DFT results

Calculations on an O atom (bonded to 2 In, 1 Ga and 1 Zn; 3.65 Å from the defect) at an O vacancy (charge +2; the missing O was bonded to 3 In and 1 Ga; nearest metals Ga at 2.1 Å, In at 2.3 Å, In at 2.4 Å, In at 2.5 Å and Zn at 3.1 Å) in amorphous InGaZnO4 with LAK on r²SCAN geometries (remark: such values missed their lab check; a learned potential made the glass; includes a lasting rearrangement of the glass) yield a ¹⁷O NMR quadrupolar coupling parameter C_Q of -3.11 MHz.
With HSE06 on r²SCAN geometries, we obtain for an O atom (bonded to 3 Ga; 3.05 Å from the defect) at an O vacancy holding two H (charge +2; as one H on metal and a hydroxyl; the missing O was bonded to 3 Ga; nearest metals Ga at 1.8 Å, Ga at 1.8 Å, Ga at 2.6 Å, Ga at 3.1 Å and Ga at 3.5 Å) in amorphous Ga2O3 (remark: such values missed their lab check; a learned potential made the glass) a ¹⁷O NMR quadrupolar coupling parameter C_Q of 4.32 MHz.
Calculations on an O atom (bonded to 2 In and 2 Zn; 3.54 Å from the defect) at an O vacancy (charge 0; the missing O was bonded to 2 In and 2 Zn; nearest metals In at 1.8 Å, In at 2.2 Å, Zn at 2.4 Å, Zn at 3.0 Å and Zn at 3.4 Å) in amorphous In-Ga-Zn oxide (In:Ga:Zn = 1:1:4) with r²SCAN (remark: such values missed their lab check; a learned potential made the glass; it may ionize in a larger cell) yield a ¹⁷O NMR quadrupolar coupling parameter C_Q of 2.34 MHz and an asymmetry η_Q of the quadrupole coupling tensor of 0.79.
With r²SCAN, we obtain for an O atom (bonded to 2 In, 1 Ga and 1 Zn; 2.65 Å from the defect) at an O vacancy (charge +2; the missing O was bonded to 3 In; nearest metals In at 2.1 Å, In at 2.4 Å, In at 2.5 Å, Ga at 3.1 Å and Zn at 3.5 Å) in amorphous 5:1:3 indium-gallium-zinc oxide (remark: such values missed their lab check; a learned potential made the glass) a ¹⁷O NMR quadrupolar coupling parameter C_Q of 3.03 MHz and an asymmetry η_Q of the quadrupole coupling tensor of 0.49.